PET-OMat-S (machine-learned potential) predicts that wolframite InTaO4 in P2/c (+1% biaxial strain in the (001) plane, other dimensions held) has a lowest optical phonon frequency at Γ (imaginary shown as negative) of 100.1 cm-1.

PET-OMat-S (machine-learned potential) predicts that Au2AgCu2Sn in P-4m2 has a lowest optical phonon frequency at Γ (imaginary shown as negative) of 51.79 cm-1.

HSE06 gives the cesium zirconium chloride Cs2ZrCl6 in P-3m1, #164 (uniaxial strain ∥ [1-100]: +0.5%) a lowest optical phonon frequency at Γ (imaginary shown as negative) of 34.88 cm-1.

HSE06 predicts that the Li-Lu-Pt-Sn compound LiLuPtSn in F-43m, #216 has a lowest optical phonon frequency at Γ (imaginary shown as negative) of 121.7 cm-1.

r²SCAN+D3(BJ) predicts that ClNO in P21/c, #14 (under 6 GPa) has a lowest optical phonon frequency at Γ (imaginary shown as negative) of 69.83 cm-1.

MACE-MPA-0+D3(BJ) (machine-learned potential) predicts that the calcium carbide Ca2C3 in Pnnm, #58 has a lowest optical phonon frequency at Γ (imaginary shown as negative) of -56.75 cm-1.

HSE06 predicts that Ba3SrNb2O9 in P-3m1 (-3% biaxial strain in the (10-10) plane) has a lowest optical phonon frequency at Γ (imaginary shown as negative) of -113.8 cm-1.

BLYP gives C40 CrSi2 in P6222 a lowest optical phonon frequency at Γ (imaginary shown as negative) of 201.3 cm-1.

r2SCAN predicts that the Ti-Zn compound Ti4Zn in I4/mmm, #139 (under biaxial strain of -1.2% in the (100) plane) has a lowest optical phonon frequency at Γ (imaginary shown as negative) of 124.0 cm-1.

HSE06 predicts that ordered TaZrGe0.5Si0.5 in P4mm, #99 has a lowest optical phonon frequency at Γ (imaginary shown as negative) of 29.30 cm-1.

rVV10 gives ordered Hf0.5Ti0.5Te2 in P2/m, #10 (under 6 GPa) a lowest optical phonon frequency at Γ (imaginary shown as negative) of 80.97 cm-1.

PET-OMat-S (machine-learned potential) gives Ge6MoWCo4 in I4/mmm a lowest optical phonon frequency at Γ (imaginary shown as negative) of 47.61 cm-1.

r2SCAN gives Br2Cl4HfK2 in I4/m, #87 a lowest optical phonon frequency at Γ (imaginary shown as negative) of 32.56 cm-1, an average high-frequency dielectric constant of 2.874, a long-wavelength refractive index n∞ averaged over polarisation directions of 1.695 and a refractive index difference ne − no of 0.042.

PET-OMAD-S (machine-learned potential) gives Pd2CuSn4 in R-3m (+3.6% shear strain between [0001] and [1-100]) a lowest optical phonon frequency at Γ (imaginary shown as negative) of 55.10 cm-1.

HSE06 gives the magnesium copper zinc selenide MgCuZn2Se4 in I-42m, #121 a lowest optical phonon frequency at Γ (imaginary shown as negative) of 69.33 cm-1.

r2SCAN gives thortveitite (Sc2Si2O7) in C2/m (+2.4% biaxial strain in the (001) plane) a lowest optical phonon frequency at Γ (imaginary shown as negative) of 137.8 cm-1, an average high-frequency dielectric constant of 3.347 and a long-wavelength refractive index n∞ averaged over polarisation directions of 1.829. In experiments on unstrained Sc2Si2O7 (C2/m), the refractive index is 1.803 (at 589 nm, greatest principal value).

PBEsol gives the Ba-Sr-Ag-Bi compound BaSrAgBi in F-43m, #216 a lowest optical phonon frequency at Γ (imaginary shown as negative) of 52.68 cm-1.

rVV10 predicts that ZrS2 in P63mc (+1% uniaxial strain along [11-20]) has a lowest optical phonon frequency at Γ (imaginary shown as negative) of 22.53 cm-1.

PBEsol gives the Sr-Ir-Cu-Zn compound SrIrCuZn in R3m, #160 (uniaxial strain ∥ [1-100]: -1%) a lowest optical phonon frequency at Γ (imaginary shown as negative) of 64.04 cm-1.

PBEsol predicts that K2NaOBr in P4/mmm has a lowest optical phonon frequency at Γ (imaginary shown as negative) of 36.51 cm-1.

PET-OMat-S+D3(BJ) (machine-learned potential) gives the potassium lithium arsenide KLi2As in R3m, #160 a lowest optical phonon frequency at Γ (imaginary shown as negative) of 64.59 cm-1, a mean phonon thermal conductivity κph at a temperature of 300 K of 3.013 W m⁻¹ K⁻¹, a κph(300 K) perpendicular to the c axis of 3.702 W m⁻¹ K⁻¹, a c-axis lattice thermal conductivity at 300 K of 1.636 W m⁻¹ K⁻¹ and an average κL at 300 K (isotopically pure) of 3.033 W m⁻¹ K⁻¹.

PET-MAD-S 1.6+D3(BJ) (machine-learned potential) gives Al7AsP3Sb3 in R3m, #160 a lowest optical phonon frequency at Γ (imaginary shown as negative) of 35.53 cm-1, a mean phonon thermal conductivity κph at a temperature of 300 K of 21.89 W m⁻¹ K⁻¹, a κph(300 K) perpendicular to the c axis of 26.99 W m⁻¹ K⁻¹, a c-axis lattice thermal conductivity at 300 K of 11.70 W m⁻¹ K⁻¹ and an average κL at 300 K (isotopically pure) of 22.10 W m⁻¹ K⁻¹.

PBEsol gives the barium nickel silicide BaNi2Si2 in C2/m, #12 a lowest optical phonon frequency at Γ (imaginary shown as negative) of 44.45 cm-1, an electron-phonon coupling strength λ of 0.246 and a mean free path of electrons at 300 K of 8.637 nm.

MACE-MPA-0 (machine-learned potential) predicts that the V-Rh compound V4Rh in C2/m, #12 has a lowest optical phonon frequency at Γ (imaginary shown as negative) of 113.8 cm-1.

r2SCAN gives the barium gallium silicide Ba2Ga3Si in P6/mmm, #191 (under biaxial strain of -3% in the (11-20) plane, other dimensions fixed) a lowest optical phonon frequency at Γ (imaginary shown as negative) of 64.13 cm-1.

PET-OMAD-S (machine-learned potential) predicts that the lanthanum lutetium phosphide LaLuP2 in R-3m, #166 has a lowest optical phonon frequency at Γ (imaginary shown as negative) of 90.25 cm-1.

r2SCAN predicts that ordered Zn0.5Cd0.25Hg0.25S0.75Se0.25 in Amm2, #38 (under biaxial strain of +2.25% in the (100) plane, other dimensions fixed) has a lowest optical phonon frequency at Γ (imaginary shown as negative) of 29.10 cm-1.

HSE12s predicts that CY2 electride in R-3m, #166 (under biaxial strain of +1.6% in the (0001) plane) has a lowest optical phonon frequency at Γ (imaginary shown as negative) of 126.7 cm-1.

r2SCAN gives the sodium thallium indium chloride NaTlIn2Cl4 in P2/m, #10 a lowest optical phonon frequency at Γ (imaginary shown as negative) of -35.91 cm-1, an average high-frequency dielectric constant of 4.208 and a long-wavelength refractive index n∞ averaged over polarisation directions of 2.051.

MACE-MPA-0 (machine-learned potential) predicts that Cd2SnSiAs4 in I-42m (+3.6% uniaxial strain along [100]) has a lowest optical phonon frequency at Γ (imaginary shown as negative) of 44.58 cm-1.

PBEsol gives CaCo2Si2 in I4/mmm (+3% uniaxial strain along [110]) a lowest optical phonon frequency at Γ (imaginary shown as negative) of 197.9 cm-1.

HSE06 predicts that L12 PtPd3 in Pm-3m (-2% biaxial strain in the (001) plane) has a lowest optical phonon frequency at Γ (imaginary shown as negative) of 127.8 cm-1.